Simulation summary

With GGA-PBEsol, we obtain for BaAgBiS3 [P21/m] an elastic-constant Debye temperature T_D of 229.5 K.
Calculations on a (001)-oriented orthorhombic In4GeS3 surface [Pmmn, No. 59] (8.5 Å thick layer) with r²SCAN yield a calculated bandgap energy of 0.0 eV.
Calculations on tetragonal ordered Zr0.5Ti2.5Fe2Cu [I4/mmm, No. 139] with PET-OMat-S (machine-learned potential) yield a V/N of 14 Å³/atom.
With GGA-PBEsol, we obtain for monoclinic Na2OsRuF12 [C2, No. 5] a formation energy of -2.1 eV/atom.
Calculations on a (311)-oriented L12 PtNi3 surface (6.5 Å thick layer) with r²SCAN yield a density of states within about 0.2 eV of the Fermi energy of 0.956 states/eV per atom, a spin polarization near E_F of -70.22 % and a max. atomic spin moment m_s of 1.007 μB.
Calculations on platinum replacing iron in tetragonal FeNi6Ge [P4/mmm, No. 123] (site fraction 1/4) with GGA-PBEsol yield a density of states within about 0.4 eV of the Fermi energy of 0.958 states/eV per atom, a spin polarization near E_F of -30.57 %, a total magnetization of the cell of 17.38 μB and a max. atomic spin moment m_s of 2.914 μB.
Calculations on tellurium replacing magnesium in zinc-blende magnesium selenide (site fraction 1/27) with HSE yield a calculated width of the largest electronic gap close to E_F of 2.019 eV and a calculated E_LUMO − E_HOMO of 2.019 eV. When undoped MgSe (zincblende, F-43m) is measured, the band gap is 4.0 eV.
Calculations on hexagonal Ag12AlGa5 [P-62m, No. 189] with PET-OMat-S (machine-learned potential) yield a formation energy of -0.1 eV/atom.
Calculations on the (001) facet of monoclinic potassium hexafluoroarsenate (KAsF6) [C2/m, No. 12] (8.4 Å thick layer) with r²SCAN yield an ionization potential of 10.5 eV.
With HSE, we obtain for cadmium replacing indium in monoclinic Na2InRhO4 [P2/m, No. 10] (site fraction 1/4) (remark: doubtful: the k-mesh, or the interpolation on it, may be too coarse) a calculated E_LUMO − E_HOMO of 0.181 eV.
With HSE, we obtain for a (11-20)-oriented rhombohedral CsLuTe2 surface [R-3m, No. 166] (6.6 Å thick layer) an electron affinity (EA) of 2.4 eV.
Calculations on Mn12SiGe3 [Pm-3m] with GGA-PBEsol (remark: doubtful) yield a bulk modulus K of 220 GPa.